| crystal | case | method | remark | result |
|---|---|---|---|---|
| indium gallium oxide (amorphous, 3 In per 1 Ga) | O atom (bonded to 1 In and 2 Ga; 3.04 Å from the defect) at interstitial H (charge +1; as a hydroxyl; nearest metals Ga at 2.4 Å, In at 2.6 Å, In at 2.7 Å, In at 3.4 Å and In at 3.6 Å) | r²SCAN | such values missed their lab check; a learned potential made the glass | ¹⁷O quadrupolar coupling constant C_Q 4.67 MHz; η_Q 0.78 |
| indium gallium oxide (amorphous, 1 In per 5 Ga) | O atom (bonded to 3 Ga; 3.25 Å from the defect) at an O vacancy holding one H (charge -1; as H on metal; the missing O was bonded to 3 Ga; nearest metals Ga at 1.4 Å, Ga at 1.9 Å, Ga at 2.0 Å, Ga at 3.2 Å and Ga at 3.5 Å) | LAK on r2SCAN geometries | such values missed their lab check; a learned potential made the glass; metals trap two of the electrons, and in HSE06 such forms are almost never as stable as charge +1; the sign means little, as η is near 1 | ¹⁷O quadrupolar coupling constant C_Q -2.35 MHz |
| amorphous 2:3:1 indium-gallium-zinc oxide | O atom (bonded to 2 In and 1 Ga; 2.79 Å from the defect) at an O vacancy (charge 0; the missing O was bonded to 2 Ga and 1 Zn; nearest metals Ga at 1.5 Å, Zn at 1.8 Å, In at 2.5 Å, Ga at 3.0 Å and Zn at 3.2 Å) | r²SCAN | such values missed their lab check; a learned potential made the glass | ¹⁷O quadrupolar coupling constant C_Q 6.32 MHz; η_Q 0.74 |
| amorphous InGaZnO4 of low density (5.53 g/cm³) | O atom (bonded to 2 In and 1 Ga; 3.04 Å from the defect) at an O vacancy with one H 2.2 Å away (charge -1; as H on metal; the missing O was bonded to 2 In and 1 Ga; the metals nearest to the vacant site are In at 1.4 Å, In at 1.9 Å, Ga at 2.9 Å, Zn at 3.0 Å and Ga at 3.1 Å) | r²SCAN | such values missed their lab check; a learned potential made the glass; it may ionize in a larger cell; metals trap two of the electrons, and in HSE06 such forms are almost never as stable as charge +1 | ¹⁷O quadrupolar coupling constant C_Q 5.79 MHz; η_Q 0.18 |
| gallium zinc oxide (amorphous, 5 Ga per 1 Zn) | O atom (bonded to 2 Ga and 1 Zn; 3.64 Å from the defect) at an O vacancy (charge +2; the missing O was bonded to 3 Ga; nearest metals Ga at 1.6 Å, Ga at 2.2 Å, Ga at 2.6 Å, Ga at 3.3 Å and Ga at 3.4 Å) | HSE06 on r2SCAN geometries | such values missed their lab check; a learned potential made the glass; includes a lasting rearrangement of the glass | ¹⁷O quadrupolar coupling constant C_Q 5.15 MHz |
| amorphous In-Ga-Zn oxide (In:Ga:Zn = 5:1:3) | O atom (bonded to 2 In and 2 Zn; 3.49 Å from the defect) at an O vacancy holding one H (charge -1; as H on metal; the missing O was bonded to 2 In, 1 Ga and 1 Zn; nearest metals Ga at 1.8 Å, In at 2.1 Å, In at 2.2 Å, Zn at 2.2 Å and In at 3.5 Å) | HSE06 on r2SCAN geometries | such values missed their lab check; a learned potential made the glass; it may ionize in a larger cell; metals trap two of the electrons, and in HSE06 such forms are almost never as stable as charge +1 | ¹⁷O quadrupolar coupling constant C_Q -3.30 MHz |
| amorphous 1:1:2 indium-gallium-zinc oxide | O atom (bonded to 2 In and 1 Ga; 3.49 Å from the defect) at an O vacancy (charge 0; the missing O was bonded to 1 In, 1 Ga and 2 Zn; nearest metals Ga at 1.6 Å, In at 1.6 Å, Zn at 2.7 Å, Zn at 2.9 Å and Ga at 3.1 Å) | HSE06 on r2SCAN geometries | such values missed their lab check; a learned potential made the glass; the sign means little, as η is near 1 | ¹⁷O quadrupolar coupling constant C_Q 4.39 MHz |
| amorphous 1:2:1 indium-gallium-zinc oxide | O atom (bonded to 2 In and 2 Zn; 3.09 Å from the defect) at interstitial H (charge -1; as a hydroxyl; nearest metals Zn at 2.5 Å, Zn at 2.5 Å, Ga at 2.6 Å, Ga at 2.6 Å and Ga at 2.9 Å) | LAK on r2SCAN geometries | such values missed their lab check; a learned potential made the glass; metals trap two of the electrons, and in HSE06 such forms are almost never as stable as charge +1; includes a lasting rearrangement of the glass | ¹⁷O quadrupolar coupling constant C_Q 3.36 MHz |
| indium zinc oxide (amorphous, 2 In per 1 Zn) | O atom (bonded to 2 In and 1 Zn at 1.89 to 2.16 Å), undefected host, quenched structure no. 4 | HSE06 on r2SCAN geometries | such values missed their lab check; a learned potential made the glass | ¹⁷O quadrupolar coupling constant C_Q 3.60 MHz |
| amorphous 2:1:3 indium-gallium-zinc oxide | O atom (bonded to 4 Zn at 1.95 to 2.04 Å), undefected host, quenched structure no. 4 | r²SCAN | such values missed their lab check; a learned potential made the glass | ¹⁷O quadrupolar coupling constant C_Q 2.81 MHz; η_Q 0.48 |
| amorphous 3:1:1 indium-gallium-zinc oxide | O atom (bonded to 2 In and 2 Zn at 1.95 to 2.22 Å), undefected host, quenched structure no. 7 | r²SCAN | such values missed their lab check; a learned potential made the glass; the sign means little, as η is near 1 | ¹⁷O quadrupolar coupling constant C_Q -2.47 MHz; η_Q 0.91 |
| indium gallium oxide (amorphous, 2 In per 1 Ga) | O atom (bonded to 3 In; 3.47 Å from the defect) at an O vacancy (charge 0; the missing O was bonded to 2 In and 1 Ga; nearest metals In at 1.9 Å, In at 2.1 Å, Ga at 2.2 Å, In at 3.6 Å and In at 3.6 Å) | r²SCAN | such values missed their lab check; a learned potential made the glass; it may ionize in a larger cell | ¹⁷O quadrupolar coupling constant C_Q 4.20 MHz; η_Q 0.77 |
| amorphous Ga2O3 | O atom (bonded to 4 Ga; to 3 Ga without the defect; 3.75 Å from the defect) at an O vacancy (charge +2; the missing O was bonded to 3 Ga; nearest metals Ga at 2.2 Å, Ga at 2.5 Å, Ga at 2.5 Å, Ga at 3.0 Å and Ga at 3.6 Å) | HSE06 on r2SCAN geometries | such values missed their lab check; a learned potential made the glass | ¹⁷O quadrupolar coupling constant C_Q 3.24 MHz |
| amorphous In-Ga-Zn oxide (In:Ga:Zn = 1:4:1) | O atom (bonded to 3 Ga and 1 Zn; 2.97 Å from the defect) at an O vacancy holding one H (charge -1; as H on metal; the missing O was bonded to 1 In, 2 Ga and 1 Zn; nearest metals Zn at 2.1 Å, In at 2.2 Å, Ga at 2.2 Å, Ga at 2.8 Å and Zn at 3.1 Å) | LAK on r2SCAN geometries | such values missed their lab check; a learned potential made the glass; it may ionize in a larger cell; metals trap two of the electrons, and in HSE06 such forms are almost never as stable as charge +1 | ¹⁷O quadrupolar coupling constant C_Q -3.34 MHz |
| amorphous In-Zn oxide (In:Zn = 1:2) | O atom (bonded to 2 In and 2 Zn at 2.03 to 2.26 Å), defect-free, quenched sample 3 | HSE06 on r2SCAN geometries | such values missed their lab check; a learned potential made the glass; the sign means little, as η is near 1 | ¹⁷O quadrupolar coupling constant C_Q -1.88 MHz |
| amorphous In-Ga oxide (In:Ga = 1:2) | O atom (bonded to 3 Ga at 1.86 to 1.92 Å), defect-free, quenched sample 5 | r²SCAN | such values missed their lab check; a learned potential made the glass | ¹⁷O quadrupolar coupling constant C_Q 6.51 MHz; η_Q 0.24 |